ordered In$_{0.5}$Ga$_{0.25}$Al$_{0.25}$P [Amm2] | PW91 (remark: doubtful: it includes the strain energy of another functional's geometry) | mixing enthalpy with respect to Amm2 Ga$_{3}$AlP$_{4}$ and Amm2 In$_{3}$AlP$_{4}$ 7.500 meV atom⁻¹